Calculated properties

| Formula | System | Functional | Remark | net number of Ru atoms deposited per unit area per cycle at 200 °C [atoms/nm²] |
|---|---|---|---|---|
| thermal ALD cycle Ru(dmbd)(CO)<sub>3</sub> / purge / H<sub>2</sub> / purge for Ru on Ru(10-15) | doses: 10 Pa for 2 s then 100 Pa for 10 s, with 5 s purges, dmbd: 2,3-dimethylbutadiene | a mean-field microkinetic model on optB88-vdW//rev-vdW-DF2 (worse than guessing on published processes) | this model missed its lab check; every site acts as a step edge in the model; the precursor already loosens a ligand as it lands; the model has no sink for the precursor's carbon, so any that stays limits growth; no growth of Ru, with solid C favoured; that may be false, as this functional puts deposition too far uphill | 0.094 |